amorphous InGaZnO4, In atom (bonded to 6 O; to 5 O without the defect; 2.77 Å from the defect) at interstitial H (charge +1; as a hydroxyl; nearest metals Ga at 2.5 Å, In at 2.7 Å, In at 2.8 Å, Ga at 3.1 Å and In at 3.1 Å) / r2SCAN meta-GGA (remark: such values missed their lab check, which had only other elements; a learned potential made the glass; the sign means little, as η is near 1) / ¹¹⁵In NMR quadrupolar coupling parameter C_Q: 320 MHz / EFG asymmetry parameter η: 0.90